{"formula": "Al3 Cu2", "sg": "P-3m1", "xc": "r2SCAN+D4", "DOS within ~0.2 eV of EF [states/eV per atom]": 0.209}